Within r2SCAN, orthorhombic TaOsAs (space group Pnma, no. 62) is found to have a magnetic moment per atom of 0.00 μ_B/atom.

Within r2SCAN, rhombohedral Cs2LiInF6 (space group R-3m, no. 166) is found to have a magnetic moment per atom of 0.00 μ_B/atom.

orthorhombic Ni4AlSi (space group Pmc2_1, no. 26) was studied in r2SCAN, where its calculated density equals 7.36 g cm⁻³, its E_compound − E_competing phases equals -5 meV per atom, its cohesion energy equals 5.01 eV atom⁻¹ and its DOS at the Fermi level equals 0.34 per eV per atom.

monoclinic K2FeZrSe4 (space group P2/m, no. 10) was studied in r2SCAN, where its formation energy from the elements equals -1.23 eV atom⁻¹.

monoclinic Cs2Pb2(CO3)2(O2) (space group C2/m, no. 12) was studied in r2SCAN, where its calculated density equals 5.25 g cm⁻³ and its cohesion energy equals 4.66 eV atom⁻¹.

monoclinic NaLaVO4 (space group P2_1/c, no. 14) was studied in r2SCAN+U, where its atomic volume equals 14.1 Å^3/atom.

Within r2SCAN, tetragonal LuCo4As2 (space group P4_2/mnm, no. 136) is found to have a calculated density of 9.66 g cm⁻³, an E_compound − E_competing phases of 100 meV per atom, a cohesion energy of 4.58 eV atom⁻¹ and a DOS at the Fermi level of 0.60 per eV per atom.

triclinic V5F12 (space group P-1, no. 2) was studied in r2SCAN+rVV10, where its formation energy from the elements equals -3.16 eV atom⁻¹.